At the r2SCAN with HSE06 band edges level, a bromine substitutional on oxygen in rhombohedral barium metatitanate (remark: a further charge may be stable; this method missed its lab check) shows a highest stable charge of 1 e and a lowest stable charge of 0.00 e.
At the PBEsol ΔSCF on r2SCAN+rVV10 geometries level, a surface Hf atom (bonded to 6 O, and to O of the adsorbate; 3.3 Å below the adsorbate-free surface's top heavy atom) beside intact adsorbed Co(CO)3(NO) on a-HfO2 with OH coverage of 6.7 nm⁻² (coverage 0.84 per nm²) (remark: its lab check passed, but had no case like this; one small patch, and a learned potential made the glass; less sure, as electrons probably drifted into a level that the hole pulls down; less sure for a transition metal in a compound) shows a core-level Hf 4f7/2 binding-energy shift (relative to the substrate's own line) of 0.34 eV.